When Mn hopping between interstitial positions in molybdenum phosphide (MoP) (P-6m2) is calculated with optB86b-vdW on r2SCAN geometries, the local magnetic moment on Mn in the transition state is 1.45 μB.

When the Mn_Cu-O_i pair in copper dialuminide (CuAl$_{2}$) (I4/mcm) (θ phase structure, 96-site supercell, 3.84 Å apart, sharing 1 host neighbour, O beside 4 Al) is calculated with r²SCAN (remark: the functionals find different magnetic states), the μ(Mn) is 2.73 μB and the μ(O) is 0.01 μB.

When interstitial Mn (Mn$_\text{i}$) in Ta$_{4}$N$_{5}$ (I4/m) is calculated with optB86b-vdW on r2SCAN geometries, the μ(Mn) is 3.53 μB.

When interstitial Mn in Mo2C (Pbcn) is calculated with RPBE on r2SCAN geometries, the μ(Mn) is 1.05 μB.

We ran PBEsol on r2SCAN geometries on substitutional Mn on the Ti site (MnTi) in titanium silicocarbide (Ti$_{3}$SiC$_{2}$) (P6$_{3}$/mmc) (the lowest of the inequivalent sites) and found that its μ(Mn) is 1.72 μB.